| Crystal | System | Theory | Remark | Core-level N 1s binding-energy shift (relative to N bonded to 2 C and Zr in gaseous Zr(NMe2)4) [eV] | Initial-state part of the N 1s shift (relative to N bonded to 2 C and Zr in gaseous Zr(NMe2)4) [eV] | Final-state (screening) part of the N 1s shift (relative to N bonded to 2 C and Zr in gaseous Zr(NMe2)4) [eV] |
|---|---|---|---|---|---|---|
| bare Si(100) slab with p(2×2) dimer buckling | N atom (bonded to 2 C and Zr; one of 2 alike) of intact adsorbed Zr(NMe2)4, adsorbed at an areal density of 0.85/nm² | r²SCAN ΔSCF on r²SCAN+rVV10 geometries | not checked against measurements | 0.19 | 1.78 | -1.59 |